Hf2CN (Pnnm) was studied in r²SCAN+SOC, where its volume equals 12.1 Å³ per atom.